First-principles data

We ran DFT (PBEsol) on the neutral point defect $\mathrm{Ga_{i}}$ in GaAl$_{4}$B$_{3}$P$_{8}$ [Cm, monoclinic] (32-atom cell, from the pure elements) and found that its formation energy is 2.76 eV.

We ran EAM (force field) on the (110) surface of FePtCu2 [P4mm] (3.8 Å film) and found that its surface energy is 2.14 J/m².

When Ba$_{2}$Pt$_{6}$GeAs [R$\bar{3}$m, rhombohedral] is calculated with DFT (PBEsol), the density of states within about 0.2 eV of the Fermi level is 0.424 states/eV per atom.

When the point defect $\mathrm{Zr_{Cd}}$ in wurtz-stannite Cu$_{2}$CdSiS$_{4}$ (1 in 4) is calculated with SevenNet-l3i5 (machine-learned potential), the substitution energy is -1.16 eV.

When the point defect $\mathrm{Sb_{Fe}}$ in L12-ordered Fe$_{3}$Pt (1 in 24) is calculated with DFT (PBEsol), the density of states within about 0.4 eV of the Fermi level is 1.162 states/eV per atom, the spin polarisation near the Fermi level is -25.88 %, the net spin moment of the cell is 60.32 μB and the largest spin moment on one atom is 2.695 μB.

We ran MACE-MPA-0 (machine-learned potential) on the (100) surface of KBiO2 [C2/c] (6.4 Å film) and found that its surface energy is 0.43 J/m².

We ran hybrid DFT (HSE06) on the (110) surface plane of Ba$_{2}$AuCu [Fm$\bar{3}$m, cubic] (11.0 Å film) and found that its calculated band gap is 0.00 eV.

When the point defect $\mathrm{In_{Ir}}$ (4-fold site) in La$_{2}$Ir$_{3}$AgSb$_{4}$ [P$\bar{4}$m2, tetragonal] (1 in 12) is calculated with DFT (r2SCAN), the lattice constant a is 4.648 Å, the lattice constant c is 10.63 Å, the mean distance from the doped site to its 4 nearest neighbours is 2.975 Å and the change in volume per atom is 1.828 %.